Computed values

Compound; Case; Functional; Remark; Electron affinity E(optimized neutral) − E(optimized anion) [eV]
gaseous CH2NH2; name: aminomethyl radical; PBE0-D3(BJ)//ωB97X-D3(BJ); "this method's mean absolute error is over its lab check's limit; the ion is at best metastable"; -0.71
gaseous Ru(PH3); name: (phosphine)ruthenium; PBE0-D3(BJ)//ωB97X-D3(BJ); "not checked against measurements; a species has a lower, rearranged form; a ground state's spin is unsure"; 0.69